Relaxed structures from a DFT study of these cases:
- a 2-atom Nb cluster on bare Ge(100), with buckled dimers (p(2×2))
- a single Nb adatom on bare Ge(100), with buckled dimers (p(2×2))
- a 3-atom Nb cluster on bare Ge(100), with buckled dimers (p(2×2))
- a 4-atom Nb cluster on bare Ge(100), with buckled dimers (p(2×2))
- a 5-atom Nb cluster on bare Ge(100), with buckled dimers (p(2×2))
- a 6-atom Nb cluster on bare Ge(100), with buckled dimers (p(2×2))

They can include metastable forms and reference structures, such as a clean host or a free molecule. Learned potentials proposed many of the starting structures, and made any amorphous part.

A slab (Ge56H16Nb3, net moment 1 μB), relaxed in r2SCAN+rVV10 with the first 32 atoms held:
75
Lattice="11.3135 0 0 0 11.3135 0 0 0 28.2" pbc="T T F"
H 3.683 0.842 2.007
H 9.322 0.855 2
H 4.815 1.974 2.007
H 10.459 1.992 2
H 0.855 3.665 2
H 6.499 3.683 2.007
H 1.992 4.802 2
H 7.63 4.815 2.007
H 3.665 6.512 2
H 9.34 6.499 2.007
H 4.802 7.648 2
H 10.472 7.63 2.007
H 0.842 9.34 2.007
H 6.512 9.322 2
H 1.974 10.472 2.007
H 7.648 10.459 2
Ge 2.828 0 2.938
Ge 8.485 0 2.938
Ge 0 2.828 2.938
Ge 5.657 2.828 2.938
Ge 2.828 5.657 2.938
Ge 8.485 5.657 2.938
Ge 0 8.485 2.938
Ge 5.657 8.485 2.938
Ge 1.414 1.414 4.352
Ge 7.071 1.414 4.352
Ge 4.243 4.242 4.352
Ge 9.899 4.242 4.352
Ge 1.414 7.071 4.352
Ge 7.071 7.071 4.352
Ge 4.243 9.899 4.352
Ge 9.899 9.899 4.352
Ge 8.555 8.418 5.666
Ge 5.669 11.306 5.738
Ge 11.3 0.035 5.785
Ge 8.5 2.809 5.761
Ge 2.793 2.865 5.823
Ge 0.057 5.603 5.762
Ge 5.621 5.659 5.791
Ge 2.834 8.476 5.766
Ge 7.148 9.824 7.001
Ge 7.047 4.188 7.135
Ge 9.97 7.072 7.078
Ge 1.433 9.93 7.139
Ge 4.28 1.441 7.181
Ge 9.921 1.478 7.27
Ge 4.132 7.013 7.256
Ge 1.379 4.253 7.37
Ge 8.588 5.591 8.389
Ge 5.704 8.441 8.433
Ge 0.071 8.432 8.493
Ge 8.515 11.234 8.509
Ge 2.769 0.097 8.569
Ge 5.629 2.887 8.673
Ge 11.226 2.879 8.9
Ge 2.722 5.707 8.888
Nb 5.916 11.05 9.213
Ge 7.177 6.961 9.758
Ge 9.983 9.827 9.906
Ge 1.589 1.532 10.192
Ge 4.256 4.26 10.209
Ge 9.851 4.569 10.212
Ge 1.168 7.153 10.246
Ge 3.647 10.034 10.441
Ge 6.779 1.904 10.745
Nb 5.968 9.029 10.985
Ge 0.685 10.679 11.095
Nb 7.725 10.862 11.057
Ge 7.521 4.2 11.164
Ge 8.681 8.213 11.39
Ge 5.735 5.866 11.546
Ge 3.433 2.373 11.761
Ge 10.643 6.362 11.838
Ge 5.096 0.336 11.964
Ge 2.122 8.826 11.968

A slab (Ge56H16Nb3, net moment 1 μB), relaxed in r2SCAN+rVV10 with the first 32 atoms held:
75
Lattice="11.3135 0 0 0 11.3135 0 0 0 28.2" pbc="T T F"
H 3.683 0.842 2.007
H 9.322 0.855 2
H 4.815 1.974 2.007
H 10.459 1.992 2
H 0.855 3.665 2
H 6.499 3.683 2.007
H 1.992 4.802 2
H 7.63 4.815 2.007
H 3.665 6.512 2
H 9.34 6.499 2.007
H 4.802 7.648 2
H 10.472 7.63 2.007
H 0.842 9.34 2.007
H 6.512 9.322 2
H 1.974 10.472 2.007
H 7.648 10.459 2
Ge 2.828 0 2.938
Ge 8.485 0 2.938
Ge 0 2.828 2.938
Ge 5.657 2.828 2.938
Ge 2.828 5.657 2.938
Ge 8.485 5.657 2.938
Ge 0 8.485 2.938
Ge 5.657 8.485 2.938
Ge 1.414 1.414 4.352
Ge 7.071 1.414 4.352
Ge 4.243 4.242 4.352
Ge 9.899 4.242 4.352
Ge 1.414 7.071 4.352
Ge 7.071 7.071 4.352
Ge 4.243 9.899 4.352
Ge 9.899 9.899 4.352
Ge 5.606 0.024 5.751
Ge 2.805 2.851 5.765
Ge 8.464 2.875 5.751
Ge 0.029 5.625 5.778
Ge 5.638 5.677 5.765
Ge 2.863 8.452 5.778
Ge 8.511 8.452 5.753
Ge 0.036 11.284 5.753
Ge 10.043 1.554 7.112
Ge 6.928 9.758 7.112
Ge 4.184 1.422 7.15
Ge 7.065 4.299 7.151
Ge 9.9 7.015 7.151
Ge 1.473 9.895 7.151
Ge 1.509 4.307 7.286
Ge 4.181 6.972 7.286
Ge 8.247 0.238 8.156
Ge 5.531 2.954 8.448
Ge 0.163 8.322 8.458
Ge 2.834 -0.001 8.594
Ge 8.486 5.651 8.594
Ge 0.107 2.917 8.776
Ge 5.568 8.378 8.776
Ge 2.843 5.642 8.977
Ge 9.97 9.829 9.624
Ge 6.937 1.547 9.804
Ge 9.891 4.349 10.149
Ge 4.136 9.907 10.149
Nb 9.729 1.104 10.186
Ge 1.516 1.354 10.19
Ge 7.131 6.969 10.19
Nb 7.381 10.068 10.186
Ge 4.393 4.092 10.28
Ge 1.293 7.192 10.292
Ge 9.09 8.125 11.448
Ge 0.36 10.708 11.448
Ge 5.563 0.266 11.46
Ge 8.218 2.922 11.46
Ge 3.441 2.2 11.79
Ge 6.285 5.045 11.79
Ge 10.813 6.12 11.795
Ge 2.364 8.985 11.794
Nb 9.084 10.715 12.028

A slab (Ge56H16Nb3, net moment 1 μB), relaxed in r2SCAN+rVV10 with the first 32 atoms held:
75
Lattice="11.3135 0 0 0 11.3135 0 0 0 28.2" pbc="T T F"
H 3.683 0.842 2.007
H 9.322 0.855 2
H 4.815 1.974 2.007
H 10.459 1.992 2
H 0.855 3.665 2
H 6.499 3.683 2.007
H 1.992 4.802 2
H 7.63 4.815 2.007
H 3.665 6.512 2
H 9.34 6.499 2.007
H 4.802 7.648 2
H 10.472 7.63 2.007
H 0.842 9.34 2.007
H 6.512 9.322 2
H 1.974 10.472 2.007
H 7.648 10.459 2
Ge 2.828 0 2.938
Ge 8.485 0 2.938
Ge 0 2.828 2.938
Ge 5.657 2.828 2.938
Ge 2.828 5.657 2.938
Ge 8.485 5.657 2.938
Ge 0 8.485 2.938
Ge 5.657 8.485 2.938
Ge 1.414 1.414 4.352
Ge 7.071 1.414 4.352
Ge 4.243 4.242 4.352
Ge 9.899 4.242 4.352
Ge 1.414 7.071 4.352
Ge 7.071 7.071 4.352
Ge 4.243 9.899 4.352
Ge 9.899 9.899 4.352
Ge 8.475 2.831 5.746
Ge 11.309 5.665 5.742
Ge 2.84 2.823 5.753
Ge 5.63 5.687 5.774
Ge 2.864 8.454 5.771
Ge 8.446 8.522 5.769
Ge 0.007 11.297 5.754
Ge 5.685 11.282 5.774
Ge 4.284 1.426 7.123
Ge 7.046 4.238 7.113
Ge 9.884 7.083 7.093
Ge 1.417 9.859 7.123
Ge 9.798 1.315 7.163
Ge 1.508 4.344 7.167
Ge 4.292 7.122 7.302
Ge 7.035 9.87 7.309
Ge 11.279 2.855 8.378
Ge 8.323 5.812 8.441
Ge 2.927 11.221 8.449
Ge 5.681 2.829 8.528
Ge 11.289 8.466 8.49
Ge 2.92 5.659 8.759
Ge 8.462 11.269 8.787
Ge 5.674 8.482 8.899
Ge 9.753 4.391 9.807
Ge 1.577 1.274 9.916
Ge 1.336 7.108 10.025
Ge 6.927 1.421 10.106
Ge 4.428 4.203 10.117
Ge 9.921 9.707 10.085
Ge 7.176 6.974 10.241
Ge 4.236 10.122 10.188
Nb 1.009 3.738 10.739
Nb 10.432 1.867 10.753
Ge 2.195 9.12 11.304
Ge 8.025 3.299 11.419
Ge 0.355 10.894 11.428
Ge 3.249 2.461 11.461
Ge 10.817 6.139 11.454
Ge 6.147 5.168 11.723
Ge 8.961 8.028 11.727
Ge 5.141 0.6 11.807
Nb 10.382 3.779 12.44

A slab (Ge56H16Nb3), relaxed in r2SCAN+rVV10 with the first 32 atoms held:
75
Lattice="11.3135 0 0 0 11.3135 0 0 0 28.2" pbc="T T F"
H 3.683 0.842 2.007
H 9.322 0.855 2
H 4.815 1.974 2.007
H 10.459 1.992 2
H 0.855 3.665 2
H 6.499 3.683 2.007
H 1.992 4.802 2
H 7.63 4.815 2.007
H 3.665 6.512 2
H 9.34 6.499 2.007
H 4.802 7.648 2
H 10.472 7.63 2.007
H 0.842 9.34 2.007
H 6.512 9.322 2
H 1.974 10.472 2.007
H 7.648 10.459 2
Ge 2.828 0 2.938
Ge 8.485 0 2.938
Ge 0 2.828 2.938
Ge 5.657 2.828 2.938
Ge 2.828 5.657 2.938
Ge 8.485 5.657 2.938
Ge 0 8.485 2.938
Ge 5.657 8.485 2.938
Ge 1.414 1.414 4.352
Ge 7.071 1.414 4.352
Ge 4.243 4.242 4.352
Ge 9.899 4.242 4.352
Ge 1.414 7.071 4.352
Ge 7.071 7.071 4.352
Ge 4.243 9.899 4.352
Ge 9.899 9.899 4.352
Ge 5.614 0.021 5.75
Ge 2.791 2.859 5.772
Ge 8.467 2.868 5.75
Ge 0.027 5.622 5.772
Ge 5.63 5.691 5.772
Ge 8.504 8.444 5.751
Ge 2.866 8.455 5.772
Ge 0.044 11.291 5.75
Ge 4.17 1.412 7.143
Ge 10.072 1.583 7.111
Ge 7.075 4.312 7.143
Ge 9.896 7.001 7.144
Ge 6.899 9.73 7.111
Ge 1.487 9.9 7.144
Ge 1.493 4.325 7.304
Ge 4.162 6.989 7.305
Ge 8.487 11.312 8.157
Ge 5.548 2.936 8.399
Ge 0.105 8.38 8.4
Ge 2.829 -0.001 8.613
Ge 8.486 5.656 8.613
Ge 0.105 2.933 8.801
Ge 5.552 8.38 8.801
Ge 2.828 5.657 8.965
Ge 6.972 1.512 9.779
Ge 9.998 9.801 9.784
Nb 9.685 1.206 10.211
Ge 1.515 1.351 10.215
Ge 4.42 4.065 10.239
Ge 9.834 4.34 10.217
Ge 7.134 6.97 10.215
Ge 1.235 7.249 10.24
Ge 4.144 9.965 10.218
Nb 7.279 10.113 10.211
Ge 5.547 0.408 11.557
Ge 8.076 2.938 11.556
Ge 8.881 8.382 11.553
Ge 0.103 10.918 11.553
Ge 3.447 2.233 11.784
Ge 6.252 5.038 11.785
Ge 10.714 6.278 11.784
Ge 2.207 9.084 11.784
Nb 8.466 0.018 12.076

A slab (Ge56H16Nb3, net moment 1 μB), relaxed in r2SCAN+rVV10 with the first 32 atoms held:
75
Lattice="11.3135 0 0 0 11.3135 0 0 0 28.2" pbc="T T F"
H 3.683 0.842 2.007
H 9.322 0.855 2
H 4.815 1.974 2.007
H 10.459 1.992 2
H 0.855 3.665 2
H 6.499 3.683 2.007
H 1.992 4.802 2
H 7.63 4.815 2.007
H 3.665 6.512 2
H 9.34 6.499 2.007
H 4.802 7.648 2
H 10.472 7.63 2.007
H 0.842 9.34 2.007
H 6.512 9.322 2
H 1.974 10.472 2.007
H 7.648 10.459 2
Ge 2.828 0 2.938
Ge 8.485 0 2.938
Ge 0 2.828 2.938
Ge 5.657 2.828 2.938
Ge 2.828 5.657 2.938
Ge 8.485 5.657 2.938
Ge 0 8.485 2.938
Ge 5.657 8.485 2.938
Ge 1.414 1.414 4.352
Ge 7.071 1.414 4.352
Ge 4.243 4.242 4.352
Ge 9.899 4.242 4.352
Ge 1.414 7.071 4.352
Ge 7.071 7.071 4.352
Ge 4.243 9.899 4.352
Ge 9.899 9.899 4.352
Ge 5.656 0.003 5.737
Ge 8.554 8.418 5.663
Ge 11.308 0.031 5.79
Ge 8.497 2.817 5.755
Ge 2.785 2.871 5.826
Ge 0.059 5.601 5.753
Ge 5.619 5.662 5.791
Ge 2.833 8.476 5.764
Ge 7.143 9.833 6.986
Ge 7.044 4.191 7.135
Ge 9.966 7.062 7.062
Ge 4.26 1.436 7.195
Ge 1.445 9.926 7.151
Ge 9.929 1.493 7.257
Ge 4.128 7.014 7.263
Ge 1.374 4.269 7.379
Ge 8.582 5.596 8.376
Ge 5.697 8.455 8.427
Ge 0.068 8.42 8.472
Ge 8.489 11.278 8.475
Ge 2.799 0.052 8.618
Ge 5.62 2.887 8.666
Ge 11.224 2.887 8.896
Ge 2.715 5.725 8.913
Nb 5.913 11.03 9.218
Ge 7.172 6.965 9.748
Ge 9.95 9.831 9.831
Ge 1.586 1.534 10.186
Ge 4.248 4.246 10.216
Ge 9.823 4.575 10.207
Ge 1.139 7.178 10.263
Ge 3.675 10.002 10.538
Ge 6.808 1.922 10.715
Nb 6.029 9.05 10.996
Ge 0.606 10.723 11.01
Nb 7.772 10.901 11.038
Ge 7.501 4.231 11.168
Ge 8.696 8.228 11.365
Ge 5.707 5.888 11.53
Ge 3.426 2.365 11.781
Ge 10.62 6.362 11.831
Ge 5.152 0.33 11.933
Ge 1.981 8.913 11.962

A slab (Ge56H16Nb3, net moment 1 μB), relaxed in PBEsol with the first 32 atoms held:
75
Lattice="11.3135 0 0 0 11.3135 0 0 0 28.2" pbc="T T F"
H 3.683 0.842 2.007
H 9.322 0.855 2
H 4.815 1.974 2.007
H 10.459 1.992 2
H 0.855 3.665 2
H 6.499 3.683 2.007
H 1.992 4.802 2
H 7.63 4.815 2.007
H 3.665 6.512 2
H 9.34 6.499 2.007
H 4.802 7.648 2
H 10.472 7.63 2.007
H 0.842 9.34 2.007
H 6.512 9.322 2
H 1.974 10.472 2.007
H 7.648 10.459 2
Ge 2.828 0 2.938
Ge 8.485 0 2.938
Ge 0 2.828 2.938
Ge 5.657 2.828 2.938
Ge 2.828 5.657 2.938
Ge 8.485 5.657 2.938
Ge 0 8.485 2.938
Ge 5.657 8.485 2.938
Ge 1.414 1.414 4.352
Ge 7.071 1.414 4.352
Ge 4.243 4.242 4.352
Ge 9.899 4.242 4.352
Ge 1.414 7.071 4.352
Ge 7.071 7.071 4.352
Ge 4.243 9.899 4.352
Ge 9.899 9.899 4.352
Ge 5.606 0.025 5.758
Ge 2.801 2.853 5.769
Ge 8.462 2.876 5.757
Ge 0.031 5.624 5.784
Ge 5.636 5.68 5.769
Ge 8.512 8.449 5.759
Ge 2.863 8.451 5.783
Ge 0.039 11.282 5.759
Ge 10.065 1.577 7.117
Ge 6.904 9.733 7.12
Ge 4.174 1.418 7.157
Ge 7.074 4.312 7.159
Ge 9.9 7.012 7.166
Ge 1.48 9.9 7.166
Ge 1.52 4.319 7.3
Ge 4.169 6.963 7.298
Ge 8.267 0.218 8.129
Ge 5.528 2.96 8.434
Ge 0.174 8.314 8.469
Ge 2.83 0.006 8.623
Ge 8.483 5.66 8.624
Ge 0.115 2.93 8.799
Ge 5.552 8.367 8.804
Ge 2.847 5.639 9.021
Ge 9.945 9.859 9.575
Ge 6.942 1.542 9.782
Nb 9.722 1.129 10.164
Ge 1.503 1.356 10.225
Ge 9.886 4.346 10.183
Ge 7.13 6.984 10.227
Ge 4.137 9.912 10.185
Nb 7.36 10.078 10.164
Ge 4.418 4.067 10.306
Ge 1.282 7.203 10.329
Ge 9.086 8.169 11.444
Ge 0.312 10.72 11.443
Ge 5.587 0.286 11.475
Ge 8.197 2.9 11.473
Ge 3.488 2.144 11.803
Ge 6.34 4.995 11.802
Ge 10.772 6.154 11.822
Ge 2.326 9.028 11.823
Nb 9.036 10.754 11.985

A slab (Ge56H16Nb3), relaxed in rev-vdW-DF2 with the first 32 atoms held:
75
Lattice="11.3135 0 0 0 11.3135 0 0 0 28.2" pbc="T T F"
H 3.683 0.842 2.007
H 9.322 0.855 2
H 4.815 1.974 2.007
H 10.459 1.992 2
H 0.855 3.665 2
H 6.499 3.683 2.007
H 1.992 4.802 2
H 7.63 4.815 2.007
H 3.665 6.512 2
H 9.34 6.499 2.007
H 4.802 7.648 2
H 10.472 7.63 2.007
H 0.842 9.34 2.007
H 6.512 9.322 2
H 1.974 10.472 2.007
H 7.648 10.459 2
Ge 2.828 0 2.938
Ge 8.485 0 2.938
Ge 0 2.828 2.938
Ge 5.657 2.828 2.938
Ge 2.828 5.657 2.938
Ge 8.485 5.657 2.938
Ge 0 8.485 2.938
Ge 5.657 8.485 2.938
Ge 1.414 1.414 4.352
Ge 7.071 1.414 4.352
Ge 4.243 4.242 4.352
Ge 9.899 4.242 4.352
Ge 1.414 7.071 4.352
Ge 7.071 7.071 4.352
Ge 4.243 9.899 4.352
Ge 9.899 9.899 4.352
Ge 5.603 0.034 5.788
Ge 2.804 2.85 5.8
Ge 8.456 2.878 5.79
Ge 0.024 5.628 5.814
Ge 5.638 5.678 5.801
Ge 8.516 8.447 5.789
Ge 2.861 8.457 5.814
Ge 0.041 11.278 5.789
Ge 4.17 1.42 7.231
Ge 10.062 1.572 7.169
Ge 7.069 4.312 7.232
Ge 9.89 7.003 7.236
Ge 6.908 9.74 7.167
Ge 1.486 9.905 7.235
Ge 1.518 4.324 7.35
Ge 4.164 6.963 7.35
Ge 8.269 0.215 8.248
Ge 5.504 2.981 8.547
Ge 0.171 8.315 8.553
Ge 2.832 0.009 8.735
Ge 8.476 5.655 8.737
Ge 0.1 2.932 8.873
Ge 5.553 8.387 8.871
Ge 2.829 5.655 9.098
Ge 9.957 9.84 9.741
Ge 6.935 1.546 9.916
Nb 9.735 1.122 10.311
Ge 1.5 1.383 10.346
Ge 9.889 4.332 10.32
Ge 7.101 6.99 10.348
Ge 4.152 9.909 10.318
Nb 7.364 10.059 10.314
Ge 4.389 4.098 10.449
Ge 1.27 7.212 10.465
Ge 5.618 0.278 11.665
Ge 8.202 2.864 11.662
Ge 9.047 8.158 11.653
Ge 0.327 10.758 11.651
Ge 3.432 2.202 11.972
Ge 6.279 5.059 11.974
Ge 10.801 6.104 12.005
Ge 2.376 9.002 12
Nb 9.022 10.778 12.156

A slab (Ge56H16Nb3), relaxed in PBEsol with the first 32 atoms held:
75
Lattice="11.3135 0 0 0 11.3135 0 0 0 28.2" pbc="T T F"
H 3.683 0.842 2.007
H 9.322 0.855 2
H 4.815 1.974 2.007
H 10.459 1.992 2
H 0.855 3.665 2
H 6.499 3.683 2.007
H 1.992 4.802 2
H 7.63 4.815 2.007
H 3.665 6.512 2
H 9.34 6.499 2.007
H 4.802 7.648 2
H 10.472 7.63 2.007
H 0.842 9.34 2.007
H 6.512 9.322 2
H 1.974 10.472 2.007
H 7.648 10.459 2
Ge 2.828 0 2.938
Ge 8.485 0 2.938
Ge 0 2.828 2.938
Ge 5.657 2.828 2.938
Ge 2.828 5.657 2.938
Ge 8.485 5.657 2.938
Ge 0 8.485 2.938
Ge 5.657 8.485 2.938
Ge 1.414 1.414 4.352
Ge 7.071 1.414 4.352
Ge 4.243 4.242 4.352
Ge 9.899 4.242 4.352
Ge 1.414 7.071 4.352
Ge 7.071 7.071 4.352
Ge 4.243 9.899 4.352
Ge 9.899 9.899 4.352
Ge 5.614 0.021 5.758
Ge 2.786 2.863 5.777
Ge 8.468 2.868 5.758
Ge 0.03 5.618 5.776
Ge 5.626 5.695 5.777
Ge 8.503 8.444 5.758
Ge 2.87 8.451 5.775
Ge 0.044 11.291 5.758
Ge 10.103 1.613 7.121
Ge 6.873 9.703 7.123
Ge 4.159 1.409 7.15
Ge 7.084 4.327 7.151
Ge 9.892 6.99 7.15
Ge 1.503 9.908 7.15
Ge 1.505 4.339 7.322
Ge 4.152 6.979 7.322
Ge 8.491 11.312 8.107
Ge 5.537 2.952 8.387
Ge 0.121 8.369 8.386
Ge 2.83 0.002 8.643
Ge 8.488 5.658 8.644
Ge 0.121 2.949 8.838
Ge 5.537 8.366 8.838
Ge 2.829 5.658 9.015
Ge 6.986 1.5 9.723
Ge 9.988 9.813 9.728
Nb 9.687 1.208 10.164
Nb 7.279 10.113 10.163
Ge 1.499 1.334 10.257
Ge 4.442 4.042 10.273
Ge 9.815 4.325 10.261
Ge 7.15 6.985 10.255
Ge 1.212 7.272 10.272
Ge 4.159 9.983 10.259
Ge 5.598 0.425 11.564
Ge 8.059 2.884 11.566
Ge 8.896 8.439 11.558
Ge 0.044 10.901 11.562
Ge 3.492 2.177 11.801
Ge 6.309 4.991 11.8
Ge 10.656 6.327 11.799
Ge 2.156 9.142 11.8
Nb 8.46 0.023 12.023

A slab (Ge56H16Nb3), relaxed in rev-vdW-DF2 with the first 32 atoms held:
75
Lattice="11.3135 0 0 0 11.3135 0 0 0 28.2" pbc="T T F"
H 3.683 0.842 2.007
H 9.322 0.855 2
H 4.815 1.974 2.007
H 10.459 1.992 2
H 0.855 3.665 2
H 6.499 3.683 2.007
H 1.992 4.802 2
H 7.63 4.815 2.007
H 3.665 6.512 2
H 9.34 6.499 2.007
H 4.802 7.648 2
H 10.472 7.63 2.007
H 0.842 9.34 2.007
H 6.512 9.322 2
H 1.974 10.472 2.007
H 7.648 10.459 2
Ge 2.828 0 2.938
Ge 8.485 0 2.938
Ge 0 2.828 2.938
Ge 5.657 2.828 2.938
Ge 2.828 5.657 2.938
Ge 8.485 5.657 2.938
Ge 0 8.485 2.938
Ge 5.657 8.485 2.938
Ge 1.414 1.414 4.352
Ge 7.071 1.414 4.352
Ge 4.243 4.242 4.352
Ge 9.899 4.242 4.352
Ge 1.414 7.071 4.352
Ge 7.071 7.071 4.352
Ge 4.243 9.899 4.352
Ge 9.899 9.899 4.352
Ge 5.611 0.026 5.788
Ge 2.79 2.858 5.807
Ge 8.463 2.87 5.788
Ge 0.025 5.622 5.807
Ge 5.632 5.691 5.808
Ge 8.508 8.442 5.788
Ge 2.867 8.456 5.806
Ge 0.047 11.286 5.788
Ge 4.158 1.406 7.221
Ge 10.088 1.598 7.175
Ge 7.083 4.322 7.222
Ge 9.888 6.99 7.222
Ge 6.883 9.714 7.176
Ge 1.5 9.906 7.221
Ge 1.503 4.335 7.37
Ge 4.153 6.979 7.37
Ge 8.489 11.31 8.249
Ge 5.534 2.951 8.494
Ge 0.121 8.364 8.494
Ge 2.829 -0.001 8.748
Ge 8.486 5.656 8.748
Ge 0.11 2.937 8.907
Ge 5.546 8.376 8.907
Ge 2.828 5.657 9.09
Ge 6.976 1.507 9.888
Ge 9.996 9.805 9.892
Nb 9.69 1.21 10.337
Nb 7.276 10.108 10.337
Ge 1.498 1.356 10.376
Ge 4.432 4.054 10.404
Ge 9.84 4.324 10.378
Ge 7.128 6.987 10.375
Ge 1.225 7.259 10.404
Ge 4.16 9.959 10.379
Ge 8.883 8.412 11.75
Ge 5.578 0.405 11.754
Ge 8.079 2.908 11.753
Ge 0.072 10.917 11.751
Ge 3.43 2.236 11.985
Ge 6.249 5.056 11.985
Ge 10.719 6.26 11.984
Ge 2.224 9.081 11.985
Nb 8.471 0.014 12.206

A slab (Ge56H16Nb4), relaxed in r2SCAN+rVV10 with the first 32 atoms held:
76
Lattice="11.3135 0 0 0 11.3135 0 0 0 28.2" pbc="T T F"
H 3.683 0.842 2.007
H 9.322 0.855 2
H 4.815 1.974 2.007
H 10.459 1.992 2
H 0.855 3.665 2
H 6.499 3.683 2.007
H 1.992 4.802 2
H 7.63 4.815 2.007
H 3.665 6.512 2
H 9.34 6.499 2.007
H 4.802 7.648 2
H 10.472 7.63 2.007
H 0.842 9.34 2.007
H 6.512 9.322 2
H 1.974 10.472 2.007
H 7.648 10.459 2
Ge 2.828 0 2.938
Ge 8.485 0 2.938
Ge 0 2.828 2.938
Ge 5.657 2.828 2.938
Ge 2.828 5.657 2.938
Ge 8.485 5.657 2.938
Ge 0 8.485 2.938
Ge 5.657 8.485 2.938
Ge 1.414 1.414 4.352
Ge 7.071 1.414 4.352
Ge 4.243 4.242 4.352
Ge 9.899 4.242 4.352
Ge 1.414 7.071 4.352
Ge 7.071 7.071 4.352
Ge 4.243 9.899 4.352
Ge 9.899 9.899 4.352
Ge 5.644 0.017 5.748
Ge 5.67 5.639 5.748
Ge 2.815 8.494 5.748
Ge 8.499 8.476 5.748
Ge 11.281 0.031 5.775
Ge 8.52 2.792 5.775
Ge 2.794 2.864 5.775
Ge 0.032 5.625 5.775
Ge 4.239 1.448 7.115
Ge 7.075 4.209 7.115
Ge 9.93 7.07 7.115
Ge 1.384 9.9 7.115
Ge 4.15 6.974 7.153
Ge 7.164 9.995 7.153
Ge 9.941 1.453 7.317
Ge 1.372 4.204 7.317
Ge 2.679 0.15 8.448
Ge 8.635 5.507 8.448
Ge 5.657 8.485 8.384
Ge 5.657 2.828 8.511
Ge 0 8.485 8.511
Ge 8.51 0.024 8.779
Ge 2.804 5.632 8.779
Ge 0 2.828 8.928
Ge 7.23 6.912 9.819
Ge 4.084 10.059 9.818
Ge 7.061 1.59 10.084
Ge 4.252 4.066 10.084
Ge 1.238 7.08 10.084
Ge 10.076 9.89 10.084
Ge 1.521 1.308 10.251
Ge 9.793 4.348 10.251
Nb 4.677 7.505 10.716
Nb 6.637 9.464 10.716
Ge 5.231 0.563 11.438
Ge 6.082 5.093 11.438
Ge 9.049 8.059 11.436
Ge 2.265 8.91 11.437
Ge 3.313 2.378 11.75
Ge 8.001 3.278 11.748
Ge 10.863 6.139 11.749
Ge 0.45 10.83 11.75
Nb 6.701 7.441 12.373
Nb 4.612 9.528 12.373

A slab (Ge56H16Nb4), relaxed in r2SCAN+rVV10 with the first 32 atoms held:
76
Lattice="11.3135 0 0 0 11.3135 0 0 0 28.2" pbc="T T F"
H 3.683 0.842 2.007
H 9.322 0.855 2
H 4.815 1.974 2.007
H 10.459 1.992 2
H 0.855 3.665 2
H 6.499 3.683 2.007
H 1.992 4.802 2
H 7.63 4.815 2.007
H 3.665 6.512 2
H 9.34 6.499 2.007
H 4.802 7.648 2
H 10.472 7.63 2.007
H 0.842 9.34 2.007
H 6.512 9.322 2
H 1.974 10.472 2.007
H 7.648 10.459 2
Ge 2.828 0 2.938
Ge 8.485 0 2.938
Ge 0 2.828 2.938
Ge 5.657 2.828 2.938
Ge 2.828 5.657 2.938
Ge 8.485 5.657 2.938
Ge 0 8.485 2.938
Ge 5.657 8.485 2.938
Ge 1.414 1.414 4.352
Ge 7.071 1.414 4.352
Ge 4.243 4.242 4.352
Ge 9.899 4.242 4.352
Ge 1.414 7.071 4.352
Ge 7.071 7.071 4.352
Ge 4.243 9.899 4.352
Ge 9.899 9.899 4.352
Ge 5.615 0.063 5.72
Ge 5.687 5.595 5.737
Ge 2.771 8.509 5.738
Ge 8.543 8.45 5.726
Ge 11.296 0.02 5.789
Ge 2.821 2.848 5.809
Ge 8.512 2.804 5.789
Ge 0.016 5.654 5.81
Ge 3.953 6.775 7.027
Ge 7.188 10.028 6.979
Ge 4.323 1.506 7.222
Ge 7.124 4.239 7.177
Ge 9.992 7.158 7.227
Ge 1.415 9.945 7.18
Ge 9.997 1.505 7.326
Ge 1.302 4.132 7.317
Ge 5.515 8.358 7.884
Ge 2.767 0.163 8.498
Ge 8.658 5.588 8.495
Ge 5.757 2.905 8.69
Ge 0.081 8.586 8.703
Ge 2.68 5.505 8.808
Ge 8.697 0.214 8.951
Ge 0.002 2.821 9.055
Nb 6.838 9.639 9.621
Ge 7.181 7.05 9.734
Ge 4.24 9.994 9.721
Nb 4.488 7.3 10.096
Ge 4.322 4.225 10.201
Ge 1.406 7.147 10.208
Ge 1.671 1.293 10.344
Ge 9.789 4.49 10.34
Ge 7.168 2.015 10.557
Ge 10.521 9.999 10.581
Nb 8.122 10.934 11.29
Ge 5.459 0.139 11.502
Ge 6.014 5.682 11.535
Ge 8.63 8.275 11.515
Ge 2.876 8.832 11.535
Ge 3.619 2.215 11.72
Ge 10.71 6.434 11.725
Nb 5.875 8.707 11.869
Ge 7.885 3.9 12.055
Ge 1.102 10.702 12.068
